crystal  case  theory  remark  result
amorphous phase of In-Ga-Zn-O with 1:4:1 cation stoichiometry  Ga atom (bonded to 5 O; 2.83 Å from the defect) at interstitial H (charge +1; as a hydroxyl; nearest metals Zn at 2.5 Å, Ga at 2.6 Å, In at 2.6 Å, Ga at 2.8 Å and Ga at 2.8 Å)  r2SCAN  such values missed their lab check; a learned potential made the glass; includes a lasting rearrangement of the glass  ⁷¹Ga C_Q -17.0 MHz; η_Q 0.71
amorphous phase of In-Ga-Zn-O with 3:1:2 cation stoichiometry  Ga atom (bonded to 4 O; 3.43 Å from the defect) at an O vacancy holding one H (charge -1; as H on metal; the missing O was bonded to 1 In and 2 Zn; nearest metals Zn at 1.8 Å, Zn at 2.0 Å, In at 2.1 Å, In at 3.3 Å and Ga at 3.4 Å)  HSE06 on r2SCAN geometries  such values missed their lab check; a learned potential made the glass; it may ionize in a larger cell; metals trap two of the electrons, and in HSE06 such forms are almost never as stable as charge +1  ⁷¹Ga C_Q 22.8 MHz
amorphous indium-gallium oxide (1:1 In:Ga)  Ga atom (bonded to 5 O; 3.27 Å from the defect) at an O vacancy (charge +2; the missing O was bonded to 3 In and 1 Ga; nearest metals In at 2.0 Å, In at 2.1 Å, Ga at 2.3 Å, In at 2.5 Å and Ga at 3.3 Å)  LAK on r2SCAN geometries  such values missed their lab check; a learned potential made the glass  ⁷¹Ga C_Q -12.4 MHz
amorphous gallium-zinc oxide (1:1 Ga:Zn)  Ga atom (bonded to 4 O; 3.35 Å from the defect) at an O vacancy (charge +2; the missing O was bonded to 2 Ga and 1 Zn; nearest metals Ga at 1.8 Å, Zn at 2.5 Å, Ga at 2.6 Å, Ga at 2.7 Å and Ga at 3.4 Å)  r2SCAN  such values missed their lab check; a learned potential made the glass; includes a lasting rearrangement of the glass; the sign means little, as η is near 1  ⁷¹Ga C_Q -18.4 MHz; η_Q 0.96
amorphous gallium-zinc oxide (2:1 Ga:Zn)  Ga atom (bonded to 5 O; to 4 O without the defect; 2.49 Å from the defect) at interstitial H (charge -1; as a hydroxyl; nearest metals Ga at 2.5 Å, Ga at 2.5 Å, Ga at 2.6 Å, Ga at 3.0 Å and Ga at 3.1 Å)  LAK on r2SCAN geometries  such values missed their lab check; a learned potential made the glass; metals trap two of the electrons; includes a lasting rearrangement of the glass; the sign means little, as η is near 1  ⁷¹Ga C_Q 8.9 MHz
amorphous gallium-zinc oxide (5:1 Ga:Zn)  Ga atom (bonded to 5 O; 3.24 Å from the defect) at an O vacancy with one H 2.8 Å away (charge -1; as H on metal; the missing O was bonded to 3 Ga; the metals nearest to the vacant site are Ga at 1.5 Å, Ga at 1.6 Å, Ga at 2.3 Å, Ga at 2.9 Å and Ga at 3.1 Å)  r2SCAN  such values missed their lab check; a learned potential made the glass; metals trap two of the electrons  ⁷¹Ga C_Q 19.3 MHz; η_Q 0.31
amorphous-phase Ga2O3  Ga atom (bonded to 4 O; 3.27 Å from the defect) at an O vacancy (charge 0; the missing O was bonded to 3 Ga; nearest metals Ga at 1.6 Å, Ga at 1.8 Å, Ga at 2.1 Å, Ga at 3.1 Å and Ga at 3.3 Å)  HSE06 on r2SCAN geometries  such values missed their lab check; a learned potential made the glass  ⁷¹Ga C_Q 18.6 MHz
amorphous phase of In-Ga-Zn-O with 2:3:1 cation stoichiometry  Ga atom (bonded to 4 O; 2.42 Å from the defect) at an O vacancy holding two H (charge 0; as two H on metals; the missing O was bonded to 1 In and 2 Ga; nearest metals Ga at 1.8 Å, In at 2.2 Å, Ga at 2.4 Å, Ga at 3.4 Å and Ga at 3.8 Å)  HSE06 on r2SCAN geometries  such values missed their lab check; a learned potential made the glass  ⁷¹Ga C_Q 28.8 MHz
amorphous-phase InGaZnO4  Ga atom (bonded to 5 O; 3.04 Å from the defect) at an O vacancy with one H 2.6 Å away (charge -1; as H on metal; the missing O was bonded to 1 In, 1 Ga and 1 Zn; the metals nearest to the vacant site are In at 1.5 Å, Ga at 1.6 Å, Ga at 2.6 Å, Ga at 3.5 Å and Ga at 3.6 Å)  HSE06 on r2SCAN geometries  such values missed their lab check; a learned potential made the glass; the structure isn't a minimum in HSE06; metals trap two of the electrons, and in HSE06 such forms are almost never as stable as charge +1  ⁷¹Ga C_Q 10.1 MHz
amorphous In-Ga-Zn oxide (In:Ga:Zn = 5:1:6)  Ga atom (bonded to 4 O; 3.91 Å from the defect) at an O vacancy (charge 0; the missing O was bonded to 2 In and 2 Zn; nearest metals In at 1.8 Å, In at 1.9 Å, Zn at 2.0 Å, Zn at 2.6 Å and Ga at 3.7 Å)  r2SCAN  such values missed their lab check; a learned potential made the glass  ⁷¹Ga C_Q -8.9 MHz; η_Q 0.62
amorphous phase of In-Ga-Zn-O with 1:3:2 cation stoichiometry  Ga atom (bonded to 4 O; 2.75 Å from the defect) at interstitial H (charge -1; as H on metal; nearest metals In at 1.8 Å, In at 2.3 Å, Ga at 2.4 Å, Ga at 2.7 Å and Ga at 3.1 Å)  r2SCAN  such values missed their lab check; a learned potential made the glass; usually not the lowest form at this charge; includes a lasting rearrangement of the glass  ⁷¹Ga C_Q -17.5 MHz; η_Q 0.12
amorphous indium-gallium oxide (1:2 In:Ga)  Ga atom (bonded to 6 O; 3.11 Å from the defect) at an O vacancy with one H 3.6 Å away (charge -1; as H on metal; the missing O was bonded to 1 In and 2 Ga; the metals nearest to the vacant site are In at 1.5 Å, Ga at 1.7 Å, In at 2.5 Å, Ga at 3.0 Å and Ga at 3.3 Å)  r2SCAN  such values missed their lab check; a learned potential made the glass; metals trap two of the electrons, and in HSE06 such forms are almost never as stable as charge +1  ⁷¹Ga C_Q 18.7 MHz; η_Q 0.75
amorphous indium-gallium oxide (1:5 In:Ga)  Ga atom (bonded to 4 O; 3.37 Å from the defect) at an O vacancy holding one H (charge +1; as H on metal; the missing O was bonded to 3 Ga; nearest metals Ga at 1.7 Å, Ga at 2.1 Å, Ga at 2.2 Å, Ga at 3.4 Å and Ga at 3.6 Å)  LAK on r2SCAN geometries  such values missed their lab check; a learned potential made the glass; the structure isn't a minimum in HSE06  ⁷¹Ga C_Q -16.1 MHz
amorphous indium-gallium oxide (2:1 In:Ga)  Ga atom (bonded to 5 O; 3.36 Å from the defect) at an O vacancy (charge 0; the missing O was bonded to 2 In and 2 Ga; nearest metals Ga at 1.6 Å, In at 2.1 Å, Ga at 2.2 Å, In at 2.4 Å and Ga at 3.4 Å)  HSE06 on r2SCAN geometries  such values missed their lab check; a learned potential made the glass; the structure isn't a minimum in HSE06  ⁷¹Ga C_Q 7.7 MHz
amorphous indium-gallium oxide (3:1 In:Ga)  Ga atom (bonded to 4 O at 1.81 to 1.91 Å), pristine structure from quench run 6  r2SCAN  such values missed their lab check; a learned potential made the glass  ⁷¹Ga C_Q -24.5 MHz; η_Q 0.64
amorphous phase of In-Ga-Zn-O with 1:2:1 cation stoichiometry  Ga atom (bonded to 4 O; 2.77 Å from the defect) at interstitial H (charge +1; as a hydroxyl; nearest metals Ga at 2.4 Å, Ga at 2.8 Å, Ga at 2.8 Å, Zn at 2.8 Å and Ga at 2.9 Å)  r2SCAN  such values missed their lab check; a learned potential made the glass; includes a lasting rearrangement of the glass  ⁷¹Ga C_Q -6.4 MHz; η_Q 0.74